DFT results

We ran GAM on Ir incorporated on the Ru sublattice in RuMoV2 (P4/mmm) (1 in 8) and found that its density of states within about 0.4 eV of the Fermi level is 0.700 states/eV per atom.
We ran r2SCAN+SOC on the (10-11) facet of AgPt (P-3m1) (9.3 Å film) (remark: doubtful: it includes the strain energy of another functional's geometry) and found that its surface energy is 1.53 J/m2.